Simulation summary

[r2SCAN] near-interface V_Si-H defect at SiO2 on the polar faces of 4H-SiC, 0.7 Å into the 4H-SiC from interface 1, the Si face, (0001), of 4H-SiC against SiO2 (remark: one site in one model; includes a wider rearrangement of the stack; its rebonding leaves an atom further out short of a bond; a broken-symmetry spin state; not checked against measurements): binding energy with respect to atomic H (positive = exothermic binding), q = -1 → -1 = 4.04 eV
[r2SCAN] substitutional C on an O site with added H near the amorphous SiO2/amorphous InGaZnO4 interface, 6.7 Å into the amorphous InGaZnO4 from interface 2 (remark: one site in one model; includes a wider rearrangement of the stack; an unsure charge correction; not checked against measurements): binding energy with respect to atomic H (positive = exothermic binding), q = +4 → +4 = 2.01 eV
[HSE06] oxygen vacancy with an added hydrogen atom near the interface of monoclinic HfO2(001) deposited on amorphous SiO2, 0.5 Å into the monoclinic HfO2 from interface 2 (remark: one site in one model; includes a wider rearrangement of the stack; the passivant doesn't stay bonded at the defect; its depth differs with its charge; not checked against measurements): binding energy with respect to atomic H (positive = exothermic binding), q = +2 → +2 = 2.26 eV, binding energy (positive if bound) relative to a free H atom (Fermi level at the VBM of monoclinic HfO2) = 5.37 eV
[r2SCAN] missing O atom with H added, near the boundary of amorphous ZrO2 on amorphous SiO2, 0.3 Å into the amorphous ZrO2 from interface 1 (remark: one site in one model; a lower structure may be missing; not checked against measurements): energy required to remove the H atom to a free atom, with the Fermi level at midgap of amorphous ZrO2 = 2.79 eV
[HSE06] substitutional Ge on an In site with added H near the amorphous HfO2/amorphous In2O3 interface, 3.1 Å into the amorphous In2O3 from interface 1 (remark: one site in one model; includes a wider rearrangement of the stack; its depth differs with its charge; not checked against measurements): detachment energy of hydrogen as a free atom when the Fermi level lies at the valence band edge of amorphous In2O3 = 5.55 eV, energy required to remove the H atom to a free atom, with the Fermi level at midgap of amorphous In2O3 = 4.53 eV
[HSE06] V_O + H near the Al2O3/In0.5Ga0.5As(001) interface with cation termination, 0.1 Å into the In0.5Ga0.5As from interface 1, the upper cation-terminated (001) face of In0.5Ga0.5As against Al2O3 (remark: one site in one model; the passivant doesn't stay bonded at the defect; not checked against measurements): binding energy with respect to atomic H (positive = exothermic binding), q = +1 → +1 = 3.03 eV, binding energy with respect to atomic H (positive = exothermic binding), q = 0 → 0 = 1.50 eV, binding energy with respect to atomic H (positive = exothermic binding), q = -1 → -1 = 3.35 eV, hydrogen binding energy referenced to the free atom (Fermi energy at the In0.5Ga0.5As valence-band maximum, positive if favourable) = 2.70 eV, H removal energy referenced to the free atom at EF = (Ec + Ev)/2 of In0.5Ga0.5As (positive if bound) = 2.44 eV, energy cost of removing the bound H as a free atom with EF at the conduction band edge of In0.5Ga0.5As = 2.18 eV
[HISS] complex of hydrogen with silicon-site nitrogen close to where Si3N4 meets (001)-oriented Si, 9.0 Å into the Si from interface 2 (remark: one site in one model; not checked against measurements): binding energy with respect to atomic H (positive = exothermic binding), q = +1 → +1 = 2.76 eV
[r2SCAN] substitutional N on an O site with added H near the amorphous Al2O3/amorphous InGaZn4O7 interface, 2.2 Å into the amorphous InGaZn4O7 from interface 1 (remark: one site in one model; includes a wider rearrangement of the stack; the passivant doesn't stay bonded at the defect; an unsure charge correction; its depth differs with its charge; not checked against measurements): detachment energy of hydrogen as a free atom when the Fermi level lies at the valence band edge of amorphous InGaZn4O7 = 3.98 eV
[HISS] an N dangling bond (backed by two Si) with added H near the interface of Si3N4 on the polar faces of Al0.25Ga0.75N, 2.6 Å into the amorphous Si3N4 from interface 2, the N face, (000-1), of Al0.25Ga0.75N against Si3N4 (remark: one site in one model; a lower structure may be missing; a form with H as a separate proton is probably lower; not checked against measurements): binding energy with respect to atomic H (positive = exothermic binding), q = 0 → 0 = 4.29 eV, hydrogen binding energy referenced to the free atom (Fermi energy at the Al0.25Ga0.75N valence-band maximum, positive if favourable) = 1.80 eV
[HISS] C on O's site with added H near the interface of amorphous HfO2 on amorphous InGa3Zn2O8, 0.1 Å into the amorphous HfO2 from interface 1 (remark: one site in one model; not checked against measurements): binding energy with respect to atomic H (positive = exothermic binding), q = -1 → -1 = 3.77 eV
[HISS] dangling bond on twofold Hf-coordinated O with H added near the interface between amorphous HfO2 and a MoS2 monolayer, 1.2 Å into the amorphous HfO2 from interface 1 (remark: one site in one model; a lower structure may be missing; not checked against measurements): binding energy with respect to atomic H (positive = exothermic binding), q = 0 → 0 = 5.11 eV, binding energy of H relative to the free atom (positive = bound), Fermi energy at the valence band edge of monolayer MoS2 = 5.11 eV, binding energy (positive if bound) relative to a free H atom, Fermi level at mid-gap of monolayer MoS2 = 4.65 eV, binding energy of H relative to the free atom (positive = bound), Fermi energy at the conduction band edge of monolayer MoS2 = 3.57 eV
[HISS] C on O's site with added H near the interface of amorphous Al2O3 on amorphous InGa3Zn2O8, 1.0 Å into the amorphous InGa3Zn2O8 from interface 1 (remark: one site in one model; includes a wider rearrangement of the stack; not checked against measurements): binding energy with respect to atomic H (positive = exothermic binding), q = 0 → 0 = 2.84 eV, H binding energy with EF at the conduction band edge of a-InGa3Zn2O8 (free-atom reference, positive = bound) = 3.92 eV